Computed values

Compound  Symmetry  Case  Functional  Remark  Relative energy vs. R3c ordering [meV/atom]
ScAlO3  R3  R3 ordered phase, 71% dissimilar pairs  GGA-PBE  doubtful: it includes the strain energy of another functional's geometry  34.07